Simulation summary

crystal, theory, remark, result
a-Hf0.6La0.4O1.47N0.22, r2SCAN+rVV10, a learned potential made the glass, density ρ 8.178 g/cm3; Young's modulus 116.617 GPa; average cation coordination number 6.400; average nearest-neighbor bond length 2.278 Å; formation energy -3.470 eV atom⁻¹
amorphous Ta58Ge30Zr12 oxide, r2SCAN with HSE06's shift, a learned potential made the glass, computed Tauc optical gap 4.781 eV; index of refraction (n) for 633 nm light 1.971